Formula & Space group & Theory & Remark & ΔH_mix relative to InGaAsSb (P3m1) and InAlAsSb (P3m1) [meV per atom] \\
\hline
In3Al2GaAs3Sb3 & P31m, #157 & PBE0 & - & 0.693 \\
In3AlGa2As3Sb3 & P31m & LDA & doubtful: it includes the strain energy of another functional's geometry & 0.699 \\